When a (010)-oriented WMg3N4 surface (space group #31) (Mg2N2 termination above MgWN) is calculated with r²SCAN, the occupied surface-state energy referenced to the valence band top is 0.37 eV, the unoccupied surface-state depth (E_c − E_ss) is 0.69 eV and the direction-averaged surface stress (tensile positive) is -0.8 N/m. We ran r²SCAN on a (001)-oriented AgY3O6 surface (space group #2) (a half layer of Ag termination above O) and found that its occupied surface-state energy referenced to the valence band top is 0.64 eV and its direction-averaged surface stress (tensile positive) is -0.3 N/m. When a (110)-oriented Cr2FeSe4 surface (space group #12) (a half layer of Fe termination above Se) is calculated with r²SCAN, the occupied surface-state energy referenced to the valence band top is 0.23 eV and the direction-averaged surface stress (tensile positive) is -0.4 N/m. We ran r²SCAN+rVV10 on a (100)-oriented AlScSr2Se5 surface (space group #36) (a half layer of AlScSr2Se5 termination above AlScSr2Se5) and found that its occupied surface-state energy referenced to the valence band top is 0.19 eV and its direction-averaged surface stress (tensile positive) is 0.1 N/m. When a (100)-oriented Ni3Mg2O8 surface (space group #12) (Mg termination above 4 O) is calculated with r²SCAN+U, the occupied surface-state energy referenced to the valence band top is 0.53 eV and the direction-averaged surface stress (tensile positive) is -3.0 N/m. We ran r²SCAN on a (001)-oriented BaNO3Cl surface (space group #62) (O termination above N) and found that its occupied surface-state energy referenced to the valence band top is 0.17 eV and its direction-averaged surface stress (tensile positive) is 0.6 N/m. When a (110)-oriented MgTe surface (space group #136) (a half layer of Mg2Te2 termination above Mg) is calculated with r²SCAN+rVV10, the occupied surface-state energy referenced to the valence band top is 0.38 eV and the direction-averaged surface stress (tensile positive) is 0.3 N/m. We ran r²SCAN+U on a (103)-oriented NiBa2F6 surface (space group #139) (a half layer of F termination above F and F) and found that its occupied surface-state energy referenced to the valence band top is 0.36 eV, its unoccupied surface-state depth (E_c − E_ss) is 0.52 eV and its direction-averaged surface stress (tensile positive) is 0.3 N/m. When a (001)-oriented CsNH2SO3 surface (space group #14) (a half layer of H termination above HO) is calculated with r²SCAN, the occupied surface-state energy referenced to the valence band top is 0.16 eV and the direction-averaged surface stress (tensile positive) is 0.2 N/m. We ran r²SCAN on the (100) surface of CaPbO3 (space group Pnma) (ending in 2 O over CaO) and found that its occupied surface-state energy referenced to the valence band top is 0.34 eV and its direction-averaged surface stress (tensile positive) is 0.2 N/m. When a (001)-oriented Al2Ba3Se6 surface (space group #15) (Ba termination above Se) is calculated with r²SCAN+rVV10, the occupied surface-state energy referenced to the valence band top is 0.27 eV and the direction-averaged surface stress (tensile positive) is 0.3 N/m. When a (11-1)-oriented C4H4N4O2Zn surface (space group #14) (a half layer of O2H2 termination above N) is calculated with r²SCAN+rVV10, the occupied surface-state energy referenced to the valence band top is 0.63 eV and the direction-averaged surface stress (tensile positive) is -0.1 N/m.